Task: estimate the transition-state theory on rev-vdW-DF2//r²SCAN+rVV10 result for the reaction C2F3O2* + H2O → CF3COOH + OH* at a full inhibitor layer of CF3COOH (bound by CF3COOH + OH* → C2O2F3* + H2O; 3.4 per nm²) on amorphous SiO₂ film surface with an areal OH density of 4.1/nm² (1.45 nm² supercell, gas pressure 10 Pa) (remark: r2SCAN+rVV10 missed its lab check on layers' densities and losses; an unconfirmed saddle; one patch of a glass that a learned potential made; the slab has a lower form; with estimated vibrations).
Answer: Arrhenius activation energy E_a with the adsorbed state as initial state, T = 250 °C 0.79 eV, log10(k/s⁻¹) from the adsorbed state at 250 °C 7.1, log10 of the backward rate constant (s⁻¹) at 250 °C 8.3 and base-10 logarithm of the reactive sticking coefficient, 250 °C -4.5

Q: What does rev-vdW-DF2//r²SCAN+rVV10 give for the reaction Ru(tmm)(CO)3 → RuC7H6O3* (in which the surface's O-H bond parts; Ru(tmm)(CO)3 = tricarbonyl(trimethylenemethane)ruthenium) on hydroxyl-covered (-111) face of monoclinic-phase HfO₂ with 2.3 singly coordinated and 2.3 bridging OH species per nm² (slab cell with a surface area of 1.31 nm²) (remark: not checked against measurements)?
A: The energy change of reaction from isolated reactants to adsorbed products is -0.62 eV.

Q: What does rev-vdW-DF2//r²SCAN+rVV10 give for the reaction MoO2Br2 → MoO2Br* + Br* on clean W(110) (slab cell with a surface area of 1.13 nm²) (remark: not checked against measurements)?
A: The energy change of reaction from isolated reactants to adsorbed products is -5.16 eV.

Task: estimate the transition-state theory on rev-vdW-DF2//r²SCAN+rVV10 result for the reaction [C5H7O2]* + Ru(EtCp)(NC4H4) → EtCp* + [C5H7O2]Ru(NC4H4)* (Ru(EtCp)(NC4H4) = (ethylcyclopentadienyl)(pyrrolyl)ruthenium) at a full inhibitor layer of acetylacetone (enol) (bound by Hacac → C5H7O2* + ½ H2; 3.4 per nm²) on TiN (100), bare (1.78 nm² supercell, gas pressure 10 Pa) (remark: not checked against measurements; from a constrained structure, not a true saddle; its electronic state is in doubt; with estimated vibrations).
Answer: log10(k/s⁻¹) from the adsorbed state at 250 °C -53.9

Task: estimate the transition-state theory on rev-vdW-DF2//r²SCAN+rVV10 result for MoO2Cl2 adsorbed on a full inhibitor layer of aniline (bound by aniline → C6H6N* + ½ H2; 3.7 per nm²), less one molecule per cell, on bare Cu(110) (1.08 nm² cell, gas at 10 Pa) (remark: not checked against measurements; with estimated vibrations).
Answer: log10 of the equilibrium fractional coverage of the molecular (non-dissociated) precursor state at 400 °C, ignoring its reactions 0.0

Q: What does r²SCAN+rVV10 give for the reaction Hf(MeCp)2Me2 → C14H19Hf* + H* (by C-H scission; Hf(MeCp)2Me2 = dimethylbis(methylcyclopentadienyl)hafnium) at a full inhibitor layer of aniline (bound by aniline → C6H6N* + ½ H2; 1.9 per nm²), less one molecule per cell, on clean Ru(0001) (slab cell with a surface area of 1.57 nm²) (remark: not checked against measurements)?
A: The E_TS relative to the separated reactants is -1.80 eV, the transition-state destabilization by the inhibitor (positive if raised), inhibited minus uninhibited surface at their respective best sites is 0.92 eV and the energy change of reaction from isolated reactants to adsorbed products is -2.05 eV.